Simulation summary

monoclinic Fe₃CrO₆ (Cm) by r²SCAN linear response => Curie-Weiss temperature from linear response -1369 K
tetragonal Mn₂ZnP₂ (P4₂/nmc) by r²SCAN linear response => Curie-Weiss temperature from linear response -2981 K
cubic Laves phase HfFe₂, transition: Curie by PBE linear response => Curie-Weiss temperature from linear response 1189 K, width of the magnon spectrum calculated by linear response 544 meV
hexagonal FeF₃ (P6/mmm) by r²SCAN linear response => Curie-Weiss temperature from linear response -682 K [measured: Curie-Weiss temperature -600 K (hexagonal tungsten bronze, approximate value)]
AgCrF5 (C2/c), transition: Curie by PBE+U linear response => Curie-Weiss temperature from linear response -146 K, width of the magnon spectrum calculated by linear response 226 meV, spin stiffness D from linear-response theory 309 meV Å²
orthorhombic MnO (Pbca), transition: Néel by PBE+U linear response => Curie-Weiss temperature from linear response -927 K, width of the magnon spectrum calculated by linear response 67 meV, linear-response magnon speed 19.0 km/s [measured: MnO (fcc, Fm-3m): Curie-Weiss temperature -610 K]
hexagonal Ba₂CrRuO₆ (P6₃mc), transition: Curie by PBE linear response => Curie-Weiss temperature from linear response -1059 K, width of the magnon spectrum calculated by linear response 293 meV
tetragonal CoCrO₄ (I-4), transition: Néel by r²SCAN linear response => Curie-Weiss temperature from linear response -29 K, linear-response magnon speed 4.2 km/s
trigonal VPSe₃ (P312) by r²SCAN linear response => Curie-Weiss temperature from linear response -593 K
orthorhombic CrSbS₃ (Pnma), transition: Curie by PBE linear response => Curie-Weiss temperature from linear response 172 K, width of the magnon spectrum calculated by linear response 52 meV, spin stiffness D from linear-response theory 35 meV Å²
tetragonal RbFeO₂ (I-42d), transition: Néel by r²SCAN linear response => Curie-Weiss temperature from linear response -1566 K, width of the magnon spectrum calculated by linear response 191 meV, linear-response magnon speed 59.3 km/s
rhombohedral Ba₃Ir₂O₉ (R-3m), transition: Néel by r²SCAN linear response => Curie-Weiss temperature from linear response -522 K, width of the magnon spectrum calculated by linear response 91 meV, linear-response magnon speed 47.5 km/s